1. MgSb4Te7 (#164): AMSET without the carriers' screening of phonons (r2SCAN's bands fitted to HSE06's, with spin-orbit coupling) ratio of POP to total scattering rate for holes in the pristine crystal at T = 900 K 91 %, p-type power factor anisotropy at 900 K (AMSET, best-axis peak over worst-axis value at the same doping) 6.8, p-type PF_max (AMSET, best axis, 900 K) 8.8 μW/(cm K²), AMSET electrical conductivity at 900 K for a hole concentration of 10¹⁹ cm⁻³ 76 S/cm, μp from AMSET at 900 K and 10¹⁹ holes/cm³ 22 cm² V⁻¹ s⁻¹
2. Ca3Ti2O7 (#36): AMSET without the carriers' screening of phonons (r2SCAN's bands fitted to HSE06's, with spin-orbit coupling) ratio of POP to total scattering rate for holes in the pristine crystal at T = 900 K 88 %, p-type power factor anisotropy at 900 K (AMSET, best-axis peak over worst-axis value at the same doping) 2.1, p-type PF_max (AMSET, best axis, 900 K) 2.3 μW/(cm K²), AMSET electrical conductivity at 900 K for a hole concentration of 10¹⁹ cm⁻³ 0.00 S/cm, μp from AMSET at 900 K and 10¹⁹ holes/cm³ 0.0 cm² V⁻¹ s⁻¹
3. ZrSnO3 (#148): AMSET without the carriers' screening of phonons (r2SCAN's bands fitted to HSE06's, with spin-orbit coupling) ratio of POP to total scattering rate for holes in the pristine crystal at T = 900 K 97 %, p-type power factor anisotropy at 900 K (AMSET, best-axis peak over worst-axis value at the same doping) 2.2, p-type PF_max (AMSET, best axis, 900 K) 2.9 μW/(cm K²), AMSET electrical conductivity at 900 K for a hole concentration of 10¹⁹ cm⁻³ 10 S/cm, μp from AMSET at 900 K and 10¹⁹ holes/cm³ 6 cm² V⁻¹ s⁻¹
4. AgZn2InS4 (I-42m): AMSET without the carriers' screening of phonons (r2SCAN's bands fitted to HSE06's, with spin-orbit coupling) ratio of POP to total scattering rate for holes in the pristine crystal at T = 900 K 93 %, p-type power factor anisotropy at 900 K (AMSET, best-axis peak over worst-axis value at the same doping) 1.0, p-type PF_max (AMSET, best axis, 900 K) 13.8 μW/(cm K²), AMSET electrical conductivity at 900 K for a hole concentration of 10¹⁹ cm⁻³ 7 S/cm, μp from AMSET at 900 K and 10¹⁹ holes/cm³ 4 cm² V⁻¹ s⁻¹
5. Zn5TeSe4 (#119): AMSET without the carriers' screening of phonons (r2SCAN's bands fitted to HSE06's, with spin-orbit coupling) ratio of POP to total scattering rate for holes in the pristine crystal at T = 900 K 91 %, p-type power factor anisotropy at 900 K (AMSET, best-axis peak over worst-axis value at the same doping) 14.4, p-type PF_max (AMSET, best axis, 900 K) 23.2 μW/(cm K²), AMSET electrical conductivity at 900 K for a hole concentration of 10¹⁹ cm⁻³ 11 S/cm, μp from AMSET at 900 K and 10¹⁹ holes/cm³ 7 cm² V⁻¹ s⁻¹
6. Cd3BeS4 (I-42m): AMSET without the carriers' screening of phonons (r2SCAN's bands fitted to HSE06's, with spin-orbit coupling) ratio of POP to total scattering rate for holes in the pristine crystal at T = 900 K 94 %, p-type power factor anisotropy at 900 K (AMSET, best-axis peak over worst-axis value at the same doping) 1.2, p-type PF_max (AMSET, best axis, 900 K) 15.8 μW/(cm K²), AMSET electrical conductivity at 900 K for a hole concentration of 10¹⁹ cm⁻³ 6 S/cm, μp from AMSET at 900 K and 10¹⁹ holes/cm³ 4 cm² V⁻¹ s⁻¹
7. CaZn2O3 (#36): AMSET without the carriers' screening of phonons (r2SCAN's bands fitted to HSE06's, with spin-orbit coupling) ratio of POP to total scattering rate for holes in the pristine crystal at T = 900 K 86 %, p-type power factor anisotropy at 900 K (AMSET, best-axis peak over worst-axis value at the same doping) 4.6, p-type PF_max (AMSET, best axis, 900 K) 4.3 μW/(cm K²), AMSET electrical conductivity at 900 K for a hole concentration of 10¹⁹ cm⁻³ 1 S/cm, μp from AMSET at 900 K and 10¹⁹ holes/cm³ 0.0 cm² V⁻¹ s⁻¹
8. TiGe2O6 (#15): AMSET without the carriers' screening of phonons (r2SCAN's bands fitted to HSE06's, with spin-orbit coupling) ratio of POP to total scattering rate for holes in the pristine crystal at T = 900 K 99 %, p-type power factor anisotropy at 900 K (AMSET, best-axis peak over worst-axis value at the same doping) 1.8, p-type PF_max (AMSET, best axis, 900 K) 2.3 μW/(cm K²), AMSET electrical conductivity at 900 K for a hole concentration of 10¹⁹ cm⁻³ 0.00 S/cm, μp from AMSET at 900 K and 10¹⁹ holes/cm³ 0.0 cm² V⁻¹ s⁻¹
9. Li2MgGeO4 (#31): AMSET without the carriers' screening of phonons (r2SCAN's bands fitted to HSE06's, with spin-orbit coupling) ratio of POP to total scattering rate for holes in the pristine crystal at T = 900 K 81 %, p-type power factor anisotropy at 900 K (AMSET, best-axis peak over worst-axis value at the same doping) 1.6, p-type PF_max (AMSET, best axis, 900 K) 1.6 μW/(cm K²), AMSET electrical conductivity at 900 K for a hole concentration of 10¹⁹ cm⁻³ 0.00 S/cm, μp from AMSET at 900 K and 10¹⁹ holes/cm³ 0.0 cm² V⁻¹ s⁻¹
10. CdSnP2 chalcopyrite: AMSET without the carriers' screening of phonons (r2SCAN's bands fitted to HSE06's, with spin-orbit coupling) ratio of POP to total scattering rate for holes in the pristine crystal at T = 900 K 88 %, p-type power factor anisotropy at 900 K (AMSET, best-axis peak over worst-axis value at the same doping) 1.1, p-type PF_max (AMSET, best axis, 900 K) 51.9 μW/(cm K²), AMSET electrical conductivity at 900 K for a hole concentration of 10¹⁹ cm⁻³ 46 S/cm, μp from AMSET at 900 K and 10¹⁹ holes/cm³ 29 cm² V⁻¹ s⁻¹
11. Mg3BN3 (#194): AMSET without the carriers' screening of phonons (r2SCAN's bands fitted to HSE06's, with spin-orbit coupling) ratio of POP to total scattering rate for holes in the pristine crystal at T = 900 K 93 %, p-type power factor anisotropy at 900 K (AMSET, best-axis peak over worst-axis value at the same doping) 82.4, p-type PF_max (AMSET, best axis, 900 K) 6.4 μW/(cm K²), AMSET electrical conductivity at 900 K for a hole concentration of 10¹⁹ cm⁻³ 1 S/cm, μp from AMSET at 900 K and 10¹⁹ holes/cm³ 1 cm² V⁻¹ s⁻¹
12. Sb2Se3 (#62): AMSET without the carriers' screening of phonons (r2SCAN's bands fitted to HSE06's, with spin-orbit coupling) ratio of POP to total scattering rate for holes in the pristine crystal at T = 900 K 89 %, p-type power factor anisotropy at 900 K (AMSET, best-axis peak over worst-axis value at the same doping) 5.0, p-type PF_max (AMSET, best axis, 900 K) 13.1 μW/(cm K²), AMSET electrical conductivity at 900 K for a hole concentration of 10¹⁹ cm⁻³ 5 S/cm, μp from AMSET at 900 K and 10¹⁹ holes/cm³ 3 cm² V⁻¹ s⁻¹